Q: What does PBEsol give for ordered Sn$_{0.75}$Ge$_{0.25}$O$_2$ (space group Pmmm)?
A: The CBM effective mass is 0.18 mₑ.

Task: estimate the PBE result for the Y-Cr-Co-Ga compound Y$_4$CrCo$_2$Ga$_{16}$ (space group P4/mmm).
Answer: total magnetic moment per atom 0.06 μB per atom

Q: What does MACE-MPA-0 (machine-learned potential) give for the Mn-Fe-Co-Ni compound MnFeCoNi (space group Pmm2)?
A: The volume is 11.5 Å^3/atom.

Q: What does PBE give for HfVO$_4$ (hafnium vanadium oxide) (space group P$\bar{4}$m2) (in the HfSnO$_4$ lattice)?
A: The total magnetic moment per atom is 0.17 μB per atom.

Task: estimate the PBE result for PdNiGeSi (space group Pm).
Answer: volume 14.6 Å^3/atom

Task: estimate the PBEsol result for Ti4V3N7 (space group C2/m).
Answer: volume 8.9 Å^3/atom

Task: estimate the PBEsol result for Sc$_5$In$_2$N$_7$ (scandium indium nitride) (space group Immm) (uniaxial [100] strain of -2.4%).
Answer: a-axis lattice constant 3.134 Å, lattice parameter b 4.562 Å, unit-cell edge length c 22.41 Å, theoretical density 5.726 g/cc, average nearest-neighbor distance ⟨d$_{NN}$⟩ 2.215 Å and minimum first-shell distance around Sc 2.178 Å

Q: What does PBEsol give for MgAl2SnO6 (space group R32) (at 4 GPa)?
A: The CBM effective mass is 0.32 mₑ.